DFT results

At the DFT-LDA level, the point defect Si_Ga (site 1 of 6) in ordered GaTe₀.₅S₀.₅ (Cm, #8) (substituted fraction x = 1/18) (remark: doubtful: it includes the strain energy of another functional's geometry) shows a substitution energy E_sub of 1.2 eV.

At the r2SCAN+SOC level, ordered Mg₀.₂Zn₀.₈S₀.₈Se₀.₂(100) (Imm2, #44) (5.8 Å thin film) (remark: doubtful: it includes the strain energy of another functional's geometry) shows a surface formation energy of 0.6 J/m2.

At the PBEsol+DMFT level, Y₂RuCo(110) (Fm3̄m, #225) (9.4 Å thin film) shows a largest paramagnetic-state d-shell local moment at long times of 0.925 Bohr magnetons, a maximum instantaneous local moment of a d shell of 1.578 Bohr magnetons and an effective mass enhancement of 1.848.

At the PET-OMAD-S (machine-learned potential) level, the neutral point defect V_Ir in Zr₃Ir₂RhAl₃ (P31m, #157) (vs. pure elements, 27 atoms/cell) shows a formation energy E_f of 2.7 eV.

According to WC, SrHOBr(112̄0) (P6₃mc, #186) (10.4 Å thin film) has an electron affinity χ of 1.9 eV.

According to HSE06 hybrid DFT, the neutral point defect Heᵢ in Ca₃Au₉Sn₂ (C2/m, #12) (calculated in a cell of 28 atoms) has a DOS within ~0.4 eV of EF of 0.276 states/eV per atom.

At the Hartree-Fock level, the point defect Cs_K in K₄AuCuAs₂ (C2/m, #12) (substituted fraction x = 1/16) shows a theoretical largest spacing between adjacent energy levels near the Fermi level of 7.146 eV and a theoretical ε(lowest unoccupied) − ε(highest occupied) of 7.146 eV.

According to DFT-LDA, HfNb₂C₃ (P3̄m1, #164) has a DOS within ~0.2 eV of EF of 0.287 states/eV per atom.

At the MVS level, a 2D sheet of MgPSe₃ (R3̄, #148) (2L) shows a directional harmonic mean hole mass ⟨1/mh*⟩⁻¹ of 0.575 m_e.

According to rVV10, the neutral point defect V_Ga (site 3 of 4) in ordered GaSe₀.₇₅S₀.₂₅ (Pmc2₁, #26) (vs. pure elements, 32 atoms/cell) has a formation energy E_f of 2.3 eV.

According to DFT (PBEsol), the point defect Pt_Co in MoCoSi (F4̄3m, #216) (substituted fraction x = 1/8) (remark: doubtful: the average over energy may be far from the value at the Fermi level itself, and can even change the other way) has a DOS within ~0.4 eV of EF of 1.056 states/eV per atom.

At the r2SCAN meta-GGA level, La₃NiAl₃Ge₂ (P6̄2m, #189) shows a cell volume per atom of 22 Å³ per atom.